{"compound": "bare amorphous HfO₂ surface", "system": "ligand transfer O* + Hacnac → O-H* + acnac* (acnac = 4-iminopent-2-en-2-olate), which hands acnac to a top Hf atom (originally bonded to 5 O), lateral cell area of 1.19 nm²", "method": "r²SCAN+rVV10", "remark": "one patch of a glass that a learned potential made", "new oxygen–hafnium bond length in the product [angstrom]": 1.98, "new hydrogen–oxygen bond length in the product [angstrom]": 1.05}